DFT results

[DFT (PBEsol)] Cu3Au-type ScIr3: near-Fermi-level density of states (DOS, window half-width ≈ 0.2 eV) = 1.011 states/eV per atom, ⟨vF⟩ = 4.074 10⁵ m/s
[DFT (PBE)] CrTe (space group Fm-3m), (001) surface, 14.3 Å film: near-Fermi-level density of states (DOS, window half-width ≈ 0.2 eV) = 0.521 states/eV per atom, spin polarisation of the electronic states near the Fermi level = 98.76 %, highest spin moment of any atom = 3.792 μB
[DFT-LDA] ordered WSi1.5Ge0.5 (space group Amm2, no. 38): near-Fermi-level density of states (DOS, window half-width ≈ 0.2 eV) = 0.110 states/eV per atom
[DFT (PBE)] Mo2Fe, (001) film, about 13 Å thick ({110} on the underlying cubic axes): near-Fermi-level density of states (DOS, window half-width ≈ 0.2 eV) = 0.890 states/eV per atom, spin polarisation of the electronic states near the Fermi level = 6.70 %, highest spin moment of any atom = 2.321 μB